La₂Si₂O₇ glass, one triplet O2 molecule, at one cell's bottleneck, in a ring of 2 La, 2 Si and 4 O atoms, centred 2 Å from the nearest atom of the undisturbed glass, closest contact O to O 2.37 Å, at the transition state; r2SCAN+rVV10 (remark: a learned potential made the glass; bonds of the glass change; the search can miss sites where the gas takes an electron or reacts; a lower path may be missing); highest harmonic normal-mode frequency of the gas species with the glass network fixed 1430 cm⁻¹; 2nd highest harmonic frequency from the guest-only partial Hessian 350 cm⁻¹; guest harm. vib. freq. (3rd highest, glass fixed) 290 cm⁻¹; 4th highest harmonic frequency from the guest-only partial Hessian 250 cm⁻¹; 5th highest harmonic frequency from the guest-only partial Hessian 230 cm⁻¹
borosilicate glass with four B to 15 Si (modelled as Si30B8O72), one NH3 molecule, at one cell's bottleneck, in a ring of 7 Si, 1 B and 8 O atoms, centred 1.77 Å from the nearest atom of the undisturbed glass, closest contact H to O 2.14 Å, at the transition state; r2SCAN+rVV10 (remark: the glass is a bond-switching model; a lower path may be missing); highest harmonic normal-mode frequency of the gas species with the glass network fixed 3620 cm⁻¹; 2nd highest harmonic frequency from the guest-only partial Hessian 3580 cm⁻¹; guest harm. vib. freq. (3rd highest, glass fixed) 3460 cm⁻¹; 4th highest harmonic frequency from the guest-only partial Hessian 1670 cm⁻¹; 5th highest harmonic frequency from the guest-only partial Hessian 1650 cm⁻¹; 6th highest harmonic frequency from the guest-only partial Hessian 1110 cm⁻¹
ZrSiO₄ glass, one Kr atom, at rest in the lowest-energy site of one cell, centered 1.82 Å from the nearest atom of the pristine glass, shortest contact Kr–O 2.80 Å; r2SCAN+rVV10 (remark: a learned potential made the glass; bonds of the glass change); highest harmonic normal-mode frequency of the gas species with the glass network fixed 130 cm⁻¹; 2nd highest harmonic frequency from the guest-only partial Hessian 70 cm⁻¹; guest harm. vib. freq. (3rd highest, glass fixed) 50 cm⁻¹
MgSiO₃ glass, one He atom, at rest in the lowest-energy site of one cell, centered 2.37 Å from the nearest atom of the pristine glass, shortest contact He–O 2.48 Å; r2SCAN+rVV10 (remark: a learned potential made the glass); highest harmonic normal-mode frequency of the gas species with the glass network fixed 350 cm⁻¹; 2nd highest harmonic frequency from the guest-only partial Hessian 160 cm⁻¹; guest harm. vib. freq. (3rd highest, glass fixed) 120 cm⁻¹
As₂Se₃ glass, one triplet O2 molecule, at rest in the lowest-energy site of one cell, centered 2.79 Å from the nearest atom of the pristine glass, shortest contact O–As 2.81 Å; r2SCAN+rVV10 (remark: a learned potential made the glass; the search can miss sites where the gas takes an electron or reacts); highest harmonic normal-mode frequency of the gas species with the glass network fixed 1470 cm⁻¹; 2nd highest harmonic frequency from the guest-only partial Hessian 170 cm⁻¹; guest harm. vib. freq. (3rd highest, glass fixed) 120 cm⁻¹; 4th highest harmonic frequency from the guest-only partial Hessian 80 cm⁻¹; 5th highest harmonic frequency from the guest-only partial Hessian 70 cm⁻¹; 6th highest harmonic frequency from the guest-only partial Hessian 40 cm⁻¹
CaMgSi₂O₆ glass, one N2 molecule, at one cell's bottleneck, in a ring of 1 Ca, 1 Mg, 4 Si and 6 O atoms, centred 1.71 Å from the nearest atom of the undisturbed glass, closest contact N to Ca 2.47 Å, at the transition state; r2SCAN+rVV10 (remark: a learned potential made the glass; bonds of the glass change); highest harmonic normal-mode frequency of the gas species with the glass network fixed 2450 cm⁻¹; 2nd highest harmonic frequency from the guest-only partial Hessian 340 cm⁻¹; guest harm. vib. freq. (3rd highest, glass fixed) 290 cm⁻¹; 4th highest harmonic frequency from the guest-only partial Hessian 220 cm⁻¹; 5th highest harmonic frequency from the guest-only partial Hessian 150 cm⁻¹
Hf₂Si₂O₅N₂ glass, one triplet O2 molecule, bottleneck of one cell, centre to nearest atom in the undisturbed glass: 1.77 Å, closest contact: O–O 2.32 Å, transition state; r2SCAN+rVV10 (remark: a learned potential made the glass; bonds of the glass change; the search can miss sites where the gas takes an electron or reacts; for the intact gas, which may also react with the glass; what the saddle joins is unconfirmed; the top is approximate, as no saddle converged); highest harmonic normal-mode frequency of the gas species with the glass network fixed 1520 cm⁻¹; 2nd highest harmonic frequency from the guest-only partial Hessian 360 cm⁻¹; guest harm. vib. freq. (3rd highest, glass fixed) 350 cm⁻¹; 4th highest harmonic frequency from the guest-only partial Hessian 220 cm⁻¹; 5th highest harmonic frequency from the guest-only partial Hessian 150 cm⁻¹